Simulation summary

Si2GeC (C2/m, No. 12) | r2SCAN+SOC (remark: doubtful: it includes the strain energy of another functional's geometry) | excess enthalpy over a mechanical mixture of C2/m SiGe and C2/m SiC: 110.5 meV per atom